| formula | case | functional | remark | initial-state O 1s binding-energy shift (relative to its element's mean in the defect-free film) [eV] | initial-state O 1s binding-energy shift (relative to the same atom without the defect) [eV] |
|---|---|---|---|---|---|
| amorphous InZnO_x (In/Zn = 1/1) | O atom (bonded to 1 In and 3 Zn; 3.42 Å from the defect) at an O vacancy (charge 0; the missing O was bonded to 1 In and 2 Zn; nearest metals Zn at 1.7 Å, In at 1.8 Å, Zn at 2.3 Å, Zn at 3.4 Å and Zn at 3.5 Å) | r2SCAN | not checked against measurements; a learned potential made the glass; the structure isn't a minimum in HSE06; with the core hole its sign may differ | -0.16 | -0.16 |
| amorphous In-Ga oxide (In:Ga = 1:5) | O atom (bonded to 2 In and 1 Ga; 2.90 Å from the defect) at an O vacancy holding two H (charge +2; as one H on metal and a hydroxyl; the missing O was bonded to 1 In and 2 Ga; nearest metals Ga at 1.8 Å, Ga at 1.9 Å, In at 2.5 Å, Ga at 3.2 Å and Ga at 3.6 Å) | r2SCAN | not checked against measurements; a learned potential made the glass; without the cell's charged background, about 0.2 eV higher per unit of positive charge; with the core hole its sign may differ | 0.13 | 0.43 |